formula	system	functional	result
gaseous MoF2Cl3	name: trichlorodifluoromolybdenum	ωB97X-D3(BJ)	zero-point energy EZP 0.246 eV; lowest normal-mode frequency (harmonic) 86 cm⁻¹; maximum harmonic vibrational wavenumber 741 cm⁻¹
gaseous Zr(SH)2⁺	doublet, cation of: bis(sulfanyl)zirconium	ωB97X-D3(BJ)	zero-point energy EZP 0.469 eV; lowest normal-mode frequency (harmonic) 105 cm⁻¹; maximum harmonic vibrational wavenumber 2666 cm⁻¹
gaseous CH2I	name: iodomethyl radical	ωB97X-D3(BJ)	zero-point energy EZP 0.601 eV
gaseous InF3(PMe3)⁺	doublet, in loosely held pieces, cation of: trifluoro(trimethylphosphine)indium	ωB97X-D3(BJ)	zero-point energy EZP 3.254 eV
gaseous RhCp(CNMe)⁻	doublet, anion of: (cyclopentadienyl)(methyl isocyanide)rhodium	ωB97X-D3(BJ)	zero-point energy EZP 3.517 eV
gaseous TeBr⁻	singlet, anion of: tellurium monobromide	ωB97X-D3(BJ)	zero-point energy EZP 0.015 eV; vibrational frequency (harmonic) 237 cm⁻¹
gaseous CdO⁺	doublet, cation of: cadmium monoxide	ωB97X-D3(BJ)	zero-point energy EZP 0.034 eV; vibrational frequency (harmonic) 553 cm⁻¹
gaseous RhBr4	name: rhodium tetrabromide	ωB97X-D3(BJ)	zero-point energy EZP 0.093 eV; lowest normal-mode frequency (harmonic) 44 cm⁻¹; maximum harmonic vibrational wavenumber 327 cm⁻¹
gaseous GaMe(NEt2)	name: (diethylamido)(methyl)gallium	ωB97X-D3(BJ)	zero-point energy EZP 4.765 eV
gaseous In(OEt)	name: ethoxoindium	ωB97X-D3(BJ)	zero-point energy EZP 1.886 eV
gaseous SnMe3(SMe)	name: (methanethiolato)trimethyltin	ωB97X-D3(BJ)	zero-point energy EZP 4.025 eV
gaseous CH2FCH=CH2	name: 3-fluoropropene	ωB97X-D3(BJ)	zero-point energy EZP 2.002 eV
gaseous Ru(C6H6)(chd)⁺	doublet, cation of: (benzene)(1,3-cyclohexadiene)ruthenium	ωB97X-D3(BJ)	zero-point energy EZP 6.280 eV
gaseous RuCl2(CO)3	name: tricarbonyldichlororuthenium	ωB97X-D3(BJ)	zero-point energy EZP 0.784 eV
gaseous AlCl2(OPh)⁺	doublet, cation of: dichloro(phenoxo)aluminium	ωB97X-D3(BJ)	zero-point energy EZP 2.687 eV
gaseous HOI⁺	doublet, cation of: hypoiodous acid	ωB97X-D3(BJ)	zero-point energy EZP 0.344 eV